## HF attack on a GeH(SiH3)2-OH cluster representing SiGe with Ge–O bond rupture in aqueous medium, plus 3 explicit H2O, etchant conc. 1 M, proceeding associatively
r²SCAN-D4/SMD//B3LYP-D4 results
remark: this method missed its lab check
activation free energy at 25 °C (largest rise from the reactants or any earlier minimum): 51.6 kJ mol⁻¹
common logarithm of the transition-state theory (TST) rate per bond per second in 1 molar etchant at 25 °C: 3.8

## 4H-carborundum, Cl–N complex (ClC–NC), 4H polytype, charge +1, spin 1/2, on the hexagonal site of C and the hexagonal site of C, about C1 symmetry, nucleus: C with 4 Si at 1.87 to 1.89 Å, 4.36 Å from the atom with the most spin
r²SCAN on HSE06 geometries results
remark: in a test radical the isotropic part was over 25% off the all-electron value
¹³C Fermi contact term a: 21.1 MHz
dipolar ¹³C hyperfine coupling constant T (A∥ = a_iso + 2T): 1.20 MHz

## ruthenium metal (P63/mmc), adsorbed S* on the (0001) facet, (01-19) vicinal, no reconstruction, step B (close-packed, triangular microfacet), alternating A/B steps, average terrace width 10.5 Å, S* in a mid-terrace fcc hollow, CN = 3 (terrace Ru), 1 S/8.1 Å of step
GGA-PBEsol results
remark: not checked against measurements
ΔE vs. lowest-energy terrace site: 0.13 eV

## monoclinic HfO2 (101) twin boundary, Si on Hf site, defect charge 0, 1 atom per 0.82 nm² of GB plane
r²SCAN results
remark: not checked against measurements
minimum segregation energy over all sites, relative to a substitutional site in bulk HfO2 (negative if bound): -1.15 eV

## Al on Ta's site in a stack of amorphous Ta2O5 between TiN(001) electrodes with 5.2 more O per nm², 10.0 Å from the electrode's outer plane at interface 1, in the amorphous Ta2O5, at a site bonded to 7 O, 8.6×10¹³ per cm²
HSE06 results
remark: one site in one model; includes a wider rearrangement of the stack; a lone defect's would differ; a hybrid's energy for a metal is a doubtful reference; not checked against measurements
formation energy at the electrode's Fermi level (against fcc Al and bcc Ta): 1.47 eV

## first intermediate in Si–O bond rupture by aqueous OH⁻ attack on a SiF3–OSi(OH)3 cluster representing SiO2, 6 further explicit waters, etchant at 1 mol/L, associative path; at this point: adduct
B3LYP-D4/C-PCM results
interatomic distance r(Si-O) for the bond to the departing group: 1.621 Å

## aqueous [Sb(C2H4NO2)2(OH)(H2O)], distorted pentagonal pyramidal, singlet, ligand bound by 2 amine N and 2 carboxyl O; ligand, in any protonation state: glycinate
ωB97M-V/SMD//B3LYP-D4 with no outer waters results
IAO net charge q(Sb): 1.55 e
mean intrinsic atomic orbital charge per glycinate ligand: -0.54 e
sum of IAO atomic charges over the coordinated water molecule: 0.07 e
IAO partial charge of the OH ligand: -0.53 e
charge of the most positive hydrogen atom in the intrinsic atomic orbital basis: 0.418 e

## gas-phase formation of Ga(CH3O)3 and C2H6 from Ga(C2H5)(CH3O)2 and CH3OH by protonolysis
ωB97M-V//ωB97X-D3(BJ) results
κ_Eckart (highest TS, 100 °C): 5.1
κ_Eckart (highest TS, 200 °C): 2.5
κ_Eckart (highest TS, 300 °C): 1.8
κ_Eckart (highest TS, 400 °C): 1.5

## h-boron nitride (P63/mmc), O–Si complex (ON–SiB), at the measured lattice, charge -1, spin 1/2, about C1 symmetry, nucleus: Si with 2 N at 1.76 to 1.78 Å, part of the defect and with the most spin
HSE06 results
remark: this charge is never the stable one; the isotropic part lacks core polarization
²⁹Si isotropic hf coupling (Axx + Ayy + Azz)/3: -216 MHz
²⁹Si anisotropic HFCC A_aniso (A∥ = A_iso + 2A_aniso): -68.2 MHz

## alpha-quartz SiO2 (P3221), Zr on Si's site next to interstitial O, charge +1, spin 1/2, about C1 symmetry, nucleus: Si with 4 O at 1.59 to 1.71 Å, 2.52 Å from the atom with the most spin
HSE06 results
remark: the isotropic part lacks core polarization
²⁹Si HFC Axx (principal value of smallest magnitude): 4.78 MHz
²⁹Si principal hyperfine coupling constant (intermediate in magnitude): 9.12 MHz
largest-magnitude principal component of A(²⁹Si): 9.38 MHz

## an extra Mn atom in organosilicate glass (SiCOH) with CH2 as a quarter of its bridges, charge +1, Fermi level at mid-gap, mean over cells' lowest sites
DD-PBE0 on r²SCAN geometries results
remark: not checked against measurements; the glass is a bond-switching model
incorporation energy relative to an isolated Mn atom: -0.74 eV

## the reaction Al(CH2CHCH2)(N(CH3)2)* → Al(N(CH3)2)* + CH2CHCH2* on Al-terminated Ni2Al3(10-11)
harmonic transition-state theory on RPBE//rev-vdW-DF2 results
remark: the barrier may be too low, as DFT didn't follow the whole path
log10(kf/s⁻¹) at 200 °C: 3.7
log10(kf/s⁻¹) at 300 °C: 5.5
log10(kf/s⁻¹) at 400 °C: 6.7
common logarithm of the rate constant of the back reaction in s⁻¹ per site, at 300 °C and unit coverages: 6.3

## hydroxyl-covered (0001) face of alpha-Al2O3 with 15.3 bridged OH groups/nm², band of the O-H stretch of weakly hydrogen-bonded OH bonded to two Al (the highest in wavenumber of 3 such; 2 modes per cell) at the reacting site after the step Ru(dmbd)(CO)3 → Ru(dmbd)(CO)2* + CO (dmbd = 2,3-dimethylbutadiene), slab model with a cell area of 1.4 nm²
r²SCAN+rVV10 results
remark: such values missed their lab check in r2SCAN+rVV10; the product may have lower forms
position of the band's lowest-lying mode in the harmonic approximation: 3856 cm^-1
harmonic wavenumber of the highest mode in the band: 3862 cm^-1

## amorphous GaZnO_x (Ga/Zn = 1/5), O atom (bonded to 1 Ga and 2 Zn; 3.50 Å from the defect) at an O vacancy (charge +2; the missing O was bonded to 1 Ga and 3 Zn; nearest metals Ga at 2.0 Å, Zn at 2.1 Å, Zn at 2.6 Å, Zn at 2.7 Å and Ga at 3.2 Å)
HSE06 on r²SCAN geometries results
remark: such values missed their lab check; a learned potential made the glass
nuclear quadrupole coupling constant C_Q of ¹⁷O: 3.94 MHz

## Ga dangling bond back-bonded to three N atoms near the interface of SiO2 on the polar faces of Al0.25Ga0.75N, 0.6 Å into the Al0.25Ga0.75N from interface 1, the metal face, (0001), of Al0.25Ga0.75N against SiO2, total charge 0, reaction: Ga• + HCl → Ga-Cl + H
r²SCAN results
remark: one path at one site in one model; may include a change elsewhere in the stack; not checked against measurements
energy of the separated products relative to the separated reactants: 0.03 eV

## a-In-Ga-Zn-O (In:Ga:Zn = 1:2:1) containing an O_i defect, at a site where it rests at charge 0 as a peroxide ion, with O bonded to Ga at 1.93 Å, Zn at 1.99 Å, and O bonded to Ga at 1.84 Å
HISS results
remark: a learned potential made the glass; not checked against measurements, and a related check on crystals missed; one site in one model
(-2/0) transition level below the conduction band: 1.58 eV
(-2/0) transition level above the valence band: 2.24 eV

## In atom occupying an W site in amorphous Ni55W45, unweighted average over sites
r²SCAN results
remark: this method missed its lab check; a learned potential made the glass; some hops end in hardly any well; only 1 site gave a value; sites were chosen for an easy hop of the host's atom
vacancy-hop activation energy relative to W self-diffusion (migration barrier difference minus binding energy): -1.48 eV

## antiferrodistortive strontium titanium oxide, Rh-for-Ti substitution (RhTi), charge 0, spin 1/2, about C1 symmetry, nucleus: O with 1 Ti at 1.95 Å, 1 Rh at 1.96 Å and 3 Sr at 2.68 to 2.76 Å, 1.96 Å from the atom with the most spin, mean of 2 alike
PBEsol on HSE06 geometries results
remark: some of the distortion may be the host's own
a_iso(¹⁷O): -1.36 MHz
axial component of the ¹⁷O hyperfine tensor, (A∥ − A_iso)/2: -10.8 MHz
nuclear quadrupole coupling constant of ¹⁷O: -4.38 MHz
atomic spin population (Voronoi partitioning): 0.073 electrons

## 2H-molybdenum(IV) selenide, Gd-for-Mo substitution (GdMo)
r²SCAN+rVV10 with HSE06 band edges results
remark: the carriers may be the host's own; this method missed its lab check; 4f levels left out
(-1/0) acceptor level above the valence band: 0.34 eV
(-1/0) acceptor level below the conduction band: 1.05 eV
(-2/-1) double acceptor level above the valence band: 0.76 eV
(-2/-1) double acceptor level below the conduction band: 0.64 eV

## α-quartz GeO2 (P3121), vacancy of Ge, net spin 1 μB at charge -1 and 0 μB at charge -2, in a metastable form at charge -1
HSE06 results
remark: one charge is never the lowest (negative U); one vibration describes it poorly; from an extrapolated curve; such values missed their lab check
SHR in charge state -1, from the geometry of charge state -2: 88

## C (Fd-3m), Hf on C's site, charge -1, spin 1/2, about D2d symmetry, nucleus: C with 4 C at 1.53 to 1.55 Å, 4.38 Å from the atom with the most spin, mean of 8 alike
HSE06 results
principal ¹³C hyperfine coupling constant of smallest magnitude: 9.17 MHz
¹³C hyperfine tensor eigenvalue with the second-largest absolute value: 9.36 MHz
A(¹³C) principal value (largest in magnitude): 10.1 MHz
part of the ¹³C hyperfine constant a_iso due to core-electron spin polarization: 0.16 MHz

## additional titanium atom in the amorphous Al2O3 matrix, defect charge +2, EF at mid-gap, mean over cells (lowest-energy site in each)
HSE06 on r²SCAN geometries results
remark: not checked against measurements; a learned potential made the glass
incorporation energy relative to an isolated Ti atom: -5.90 eV

## bare cubic TaN(100), distorted, surface N atom (bonded to 2 Ta, and to Si of the adsorbate; 1.2 Å above the adsorbate-free surface's top heavy atom) beside reacted SiCl2 (split into ClSi (on N and Ta) and Cl (on Ta)), coverage 0.65 per nm²
RPBE ΔSCF on r²SCAN+rVV10 geometries results
remark: its lab check passed, but had no case like this; the thin slab distorts; the surface is metastable, as it has a lower form; includes a rearrangement of the slab; the slab is probably too thin, so it may be 0.4 eV off; other products may be lower
N 1s BE (vs. EF, one-point calibration to experiment): 396.22 eV
N 1s relative binding energy (substrate line set to zero): -2.23 eV

## surface reaction CH2C(C)O_ads → CHC(C)O_ads + H_ads on RuAl(110), Al/Ru termination
RPBE//rev-vdW-DF2 results
remark: not checked against measurements
energy of reaction with all species adsorbed separately: 0.29 eV